When the (101) Mg4Sc5Ni surface (P4/mmm, #123) (12.6 Å film) is calculated with HSE, the average DOS within approximately ±0.2 eV of the Fermi level is 0.559 states/eV per atom, the degree of spin polarisation around EF is 6.00 % and the highest spin magnetic moment among all atomic sites is 0.812 μB.

We ran LDA on the (110) CaScHf2N4 surface (Imma, #74) (11.4 Å film) and found that its average DOS within approximately ±0.2 eV of the Fermi level is 0.122 states/eV per atom.

We ran r²SCAN on RhPdNiAl (F-43m, #216) and found that its average DOS within approximately ±0.2 eV of the Fermi level is 0.980 states/eV per atom, its mean Fermi velocity ⟨vF⟩ is 1.828 10⁵ m/s, its degree of spin polarisation around EF is -81.12 % and its highest spin magnetic moment among all atomic sites is 0.813 μB.

When the (10-10) Sc3Pt2Ag3 surface (P-62m, #189) (12.5 Å film) is calculated with SG4, the average DOS within approximately ±0.2 eV of the Fermi level is 0.653 states/eV per atom.

When V5Cr4 (I4/mmm, #139) is calculated with LDA, the average DOS within approximately ±0.2 eV of the Fermi level is 0.957 states/eV per atom.

We ran r²SCAN on the (010) Hf2CoAu surface (P2_1/m, #11) (4.2 Å film) and found that its average DOS within approximately ±0.2 eV of the Fermi level is 0.872 states/eV per atom.

We ran HSE on the (110) surface of TaRhCoZn (F-43m) (4.2 Å film) and found that its average DOS within approximately ±0.2 eV of the Fermi level is 0.423 states/eV per atom, its degree of spin polarisation around EF is -35.44 % and its highest spin magnetic moment among all atomic sites is 1.583 μB.

When the (110) Sc5ZrAu4 surface (P4/mmm, #123) (9.4 Å film) is calculated with HSE, the average DOS within approximately ±0.2 eV of the Fermi level is 0.670 states/eV per atom.

We ran HSE on the (100) La5CoAu2 surface (Pbam, #55) (4.5 Å film) and found that its average DOS within approximately ±0.2 eV of the Fermi level is 0.958 states/eV per atom.

When VMnFeAl (F-43m) is calculated with r²SCAN (remark: doubtful), the average DOS within approximately ±0.2 eV of the Fermi level is 0.552 states/eV per atom, the mean Fermi velocity ⟨vF⟩ is 2.253 10⁵ m/s, the degree of spin polarisation around EF is -99.11 % and the highest spin magnetic moment among all atomic sites is 1.474 μB.

We ran rVV10 on a freestanding sheet of Nb2WS5Se (Cm, #8) (2 layers) and found that its average DOS within approximately ±0.2 eV of the Fermi level is 0.685 states/eV per atom.

We ran GGA-PBEsol on Co2AgAl3 (P4/mmm, #123) and found that its average DOS within approximately ±0.2 eV of the Fermi level is 0.533 states/eV per atom, its arithmetic mean of the Voigt and Reuss shear moduli is 68.15 GPa, its polycrystalline Young's modulus (Hill) is 177.7 GPa, its elastic constant C11 is 263.8 GPa, its elastic constant C12 is 90.29 GPa and its elastic constant C13 is 128.6 GPa.

We ran r²SCAN on the (100) Pd5Ni2 surface (I4/mmm, #139) (5.4 Å film) and found that its average DOS within approximately ±0.2 eV of the Fermi level is 1.076 states/eV per atom, its degree of spin polarisation around EF is -57.66 % and its highest spin magnetic moment among all atomic sites is 1.036 μB.

When CoAg3Cu2 (C2/m, #12) is calculated with GGA-PBEsol, the average DOS within approximately ±0.2 eV of the Fermi level is 0.764 states/eV per atom, the degree of spin polarisation around EF is -61.52 %, the arithmetic mean of the Voigt and Reuss shear moduli is 37.34 GPa, the polycrystalline Young's modulus (Hill) is 103.0 GPa, the highest spin magnetic moment among all atomic sites is 1.552 μB and the Poisson's ratio (Voigt–Reuss–Hill average) is 0.379.

When the (010) surface of Y2PdCuAl4 (Amm2) (6.4 Å film) is calculated with GGA-PBEsol, the average DOS within approximately ±0.2 eV of the Fermi level is 0.781 states/eV per atom.

When the (100) SrScHfPt2 surface (I-4m2, #119) (6.8 Å film) is calculated with rev-vdW-DF2, the average DOS within approximately ±0.2 eV of the Fermi level is 0.937 states/eV per atom.